trigonal Rh2Pd(0001) surface (#164), 19.8 Å thick film by r2SCAN+SOC => surface energy 2.5 J/m^2
rhombohedral Pb4GeTe5(11-20) surface (#166), 8.9 Å thick film by HSE06 => calculated minimum vertical band gap 1.323 eV
PdSe2 (Pa-3) by PBEsol => ΔHf -0.3 eV/atom
monoclinic Pd2Au7CuSn6 (#6), Ag at the Au position (site 5 of 7), x_Ag = 7.14% by HSE06 (remark: doubtful: the cells may differ in a second way, such as a distortion that only some of them made, so their differences needn't come from the stated change) => average DOS within approximately ±0.4 eV of the Fermi level 0.278 states/eV per atom